Calculated properties

A Ga atom (neighbours O at 1.90, 1.91, 1.95, 2.06 and 2.15 Å; nearest metal In at 3.11 Å; 2.55 Å from the defect) at interstitial H (charge +1; as a hydroxyl; nearest metals Zn at 2.5 Å, Ga at 2.6 Å, Zn at 2.6 Å, In at 2.6 Å and In at 2.8 Å) in InGaZnO4 in a low-density amorphous state at 4.75 g/cm³ was studied in r2SCAN ΔSCF (remark: not checked against measurements; a learned potential made the glass; without the cell's charged background, about 0.2 eV higher per unit of positive charge), where its ΔBE(Ga 2p) relative to the Ga mean in the defect-free film equals 0.74 eV.